Calculated properties

Within DFT-r2SCAN, Bi3InPt4Li in #187 is found to have a density of 13.72 g/cm³, an energy above competing phases of 79 meV/atom, a cohesive energy of 4.11 eV/atom and a states at Fermi level of 0.39 per eV per atom. Cu2Se in Pca21 was studied in r2SCAN+rVV10, where its density equals 7.01 g/cm³, its energy above competing phases equals 28 meV/atom and its cohesive energy equals 3.78 eV/atom. Experimentally, Cu2Se (cubic, Fm-3m) has a density of 6.71 g/cm³. Experimentally, Cu2Se (phase not stated) has a cohesive energy of 3.34 eV per atom (heats of formation). Within DFT-r2SCAN, Ga3In2O6N in #186 is found to have a density of 6.60 g/cm³, an energy above competing phases of 14 meV/atom and a cohesive energy of 4.67 eV/atom. Within HSE06+D3, Ga2BiTe2 in #160 is found to have a density of 6.68 g/cm³ and an energy above competing phases of 42 meV/atom. CuGeSiBAs4 in #82 was studied in DFT-r2SCAN, where its density equals 5.16 g/cm³, its energy above competing phases equals 72 meV/atom and its cohesive energy equals 3.79 eV/atom. Within DFT-r2SCAN, LiYFeH6 in F-43m is found to have a density of 3.61 g/cm³, an energy above competing phases of -84 meV/atom and a cohesive energy of 3.25 eV/atom. Within r2SCAN+U, TiMn2O6 in #8 is found to have a density of 4.59 g/cm³. Within DFT-r2SCAN, ScTi2B2N2 in R-3m is found to have a density of 4.73 g/cm³, an energy above competing phases of 40 meV/atom, a cohesive energy of 6.67 eV/atom and a states at Fermi level of 0.19 per eV per atom. NdBN2 in #4 was studied in r2SCAN+rVV10, where its density equals 6.14 g/cm³ and its energy above competing phases equals 57 meV/atom. When NdBN2 (rhombohedral, R-3c) is measured, the density is 6.24 g/cm³ (calculated from X-ray cell). Within DFT-r2SCAN, Fe3CrSi4 in #146 is found to have a density of 6.11 g/cm³, an energy above competing phases of 22 meV/atom, a cohesive energy of 4.76 eV/atom and a states at Fermi level of 0.16 per eV per atom. LaSr2Ge3O9 in #164 was studied in r2SCAN+rVV10, where its density equals 6.48 g/cm³, its energy above competing phases equals 103 meV/atom, its cohesive energy equals 5.63 eV/atom and its states at Fermi level equals 0.05 per eV per atom. Pa3Ir3Sb4 in I-43d was studied in DFT-r2SCAN, where its density equals 13.00 g/cm³, its energy above competing phases equals -168 meV/atom and its cohesive energy equals 5.97 eV/atom. Within DFT-r2SCAN, AlAuZr in #216 is found to have a density of 8.40 g/cm³, an energy above competing phases of 28 meV/atom and a cohesive energy of 4.90 eV/atom. In27Rb8Sb19 in #160 was studied in r2SCAN+rVV10, where its density equals 5.57 g/cm³, its energy above competing phases equals -8 meV/atom and its cohesive energy equals 2.75 eV/atom. Within DFT-r2SCAN, PdRhMg4 in #97 is found to have a density of 4.56 g/cm³, a cohesive energy of 3.20 eV/atom and a states at Fermi level of 0.324 per eV per atom. Within DFT-r2SCAN, Ge5O6 in #216 is found to have a density of 3.22 g/cm³ and a cohesive energy of 4.61 eV/atom.